Compound; Space group; Method; Result
KTl₂VCl₆; R3̄, #148; r²SCAN+U+rVV10; "conduction-band effective mass parallel to the ab plane 9.9 m_0; electron effective mass me* along the c direction 3.9 m_0"
Na₄Ag₂BiAs; Amm2, #38; DFT (r2SCAN); "electron m* (∥ a) 0.24 m_0; electron effective mass me* along the c direction 0.33 m_0; me* along b 0.46 m_0"
RTA (RbTiO(AsO₄)); -; DFT (r2SCAN); "electron effective mass me* along the c direction 3.5 m_0; me* along b 12 m_0; electron m* (∥ a) 14 m_0"
K₃ZnNi₂F₉; P4/mmm, #123; r²SCAN+U; conduction-band effective mass parallel to the ab plane 3.0 m_0